According to r2SCAN, α-Ga2O3 (R-3c) with 1.04 % of the O atoms substituted by Cl, i.e. 6.5×10²⁰ Cl per cm³ (periodic dopants in charge state q = 0, undoped lattice parameters from r2SCAN) (remark: not checked against measurements) has a ⟨Δa/a⟩ expected on full cell relaxation of 0.388 %, a relative change in lattice parameter c on relaxing the cell of 0.416 %, a basal-plane strain upon cell relaxation of 0.374 %, a (Δa/a)/N_dopant of 5.99 Å3 and a theoretical band gap change due to dopant-induced lattice strain alone of -0.130 eV.